First-principles data

According to PBE+D3(BJ), a (1 1 0) slab of zinc-blende GaN (F-43m) (8.0 Å thin film) (remark: doubtful: it includes the strain energy of another functional's geometry) has a surface energy of 2.07 J/m². At the PBEsol level, a (1 0 0) slab of monoclinic Ru₅Rh₂ (C2/m) (8.8 Å thin film) shows a surface energy of 3.09 J/m².